Cd$_2$SeTe in R3m by PET-OMat-S (machine-learned potential) => mean atomic volume 33.1 Å³ per atom
CuNiCo$_3$ in R3m, +1.6% uniaxial strain along [0001] by SevenNet-0 (machine-learned potential) => mean atomic volume 11.2 Å³ per atom